monoclinic SbSe2Tl (space group No. 14) | r²SCAN+rVV10 | shear modulus: 7.1 GPa | Young's modulus: 18.9 GPa
hexagonal HfMn2 (space group No. 194) | r2SCAN meta-GGA | density: 10.08 g/cm³ | energy above competing phases: -79 meV/atom | cohesive energy: 4.46 eV/atom | states at Fermi level: 0.49 per eV per atom
rhombohedral Ni2SiTh (space group No. 166) | r2SCAN meta-GGA | calculated band gap: 0.0 eV
Rh2PdSn (space group Fm-3m) | GGA-PBEsol | net moment: 0.0 μB per atom
tetragonal CuRe3Ti4 (space group No. 123) | r2SCAN meta-GGA | density: 11.35 g/cm³ | cohesive energy: 6.03 eV/atom | states at Fermi level: 0.766 per eV per atom
tetragonal BaK2SnTe4 (space group No. 121) | r²SCAN+rVV10 | net moment: 0.0 μB per atom
tetragonal AsSZr (space group No. 129) | r2SCAN meta-GGA | volume: 18 Å³ per atom
monoclinic Ag3MnO8V2 (space group No. 12) | r²SCAN+U | largest atomic moment: 3.38 μB | magnetisation: 0.00 T | lead of parallel spins over the best other order: -2 meV per magnetic atom
cubic CCaCd (space group No. 216) | r2SCAN meta-GGA | density: 4.73 g/cm³ | cohesive energy: 2.45 eV/atom | states at Fermi level: 0.006 per eV per atom
triclinic K4P2PdS8 (space group No. 2) | r²SCAN+rVV10 | density: 2.54 g/cm³ | energy above competing phases: -22 meV/atom | cohesive energy: 3.65 eV/atom
cubic sodium thioarsenite (space group No. 221) | r²SCAN+rVV10 | net moment: 0.0 μB per atom
Ca2Ni5B2 (space group R-3m) | GGA-PBE | energy of formation: -0.3 eV per atom
EuPd2Bi2 (space group P4/nmm) | r2SCAN meta-GGA | density: 10.35 g/cm³ | energy above competing phases: 21 meV/atom | cohesive energy: 3.61 eV/atom | states at Fermi level: 0.53 per eV per atom
Sm2Ni3Ge (space group R-3m) | GGA-PBE | volume: 17 Å³ per atom
tetragonal As3PSc5 (space group No. 129) | PBEsol, at 300 K with vibrations | volume at 300 K with vibrations by PBEsol: 19.50 Å³ per atom
monoclinic HNaTe (space group No. 11) | r2SCAN meta-GGA | shear modulus: 7.2 GPa | Young's modulus: 19 GPa
Mn4Fe4Co7Si5 (space group R3m) | r2SCAN meta-GGA | energy of formation: -0.4 eV per atom
orthorhombic calcium metaplumbate | r2SCAN meta-GGA | density: 7.17 g/cm³ | energy above competing phases: 17 meV/atom | cohesive energy: 4.63 eV/atom
cubic Co9CuFe6 (space group No. 221) | r2SCAN meta-GGA | largest atomic moment: 3.06 μB | magnetisation: 2.19 T | size of the spin polarisation at Fermi level: 13 % | lead of parallel spins over the best other order: 318 meV per magnetic atom
orthorhombic AgGdPt (space group No. 62) | r2SCAN meta-GGA | volume: 21 Å³ per atom
Fe4B6O13 (space group P1) | r²SCAN+U | bulk modulus: 83 GPa
tetragonal CoMgSi (space group No. 91) | r2SCAN meta-GGA | volume: 13 Å³ per atom
tetragonal BCoFe (space group No. 127) | GGA-PBE | net moment: 1.0 μB per atom
monoclinic Cs3LiS5V (space group No. 12) | GGA-PBE | volume: 35 Å³ per atom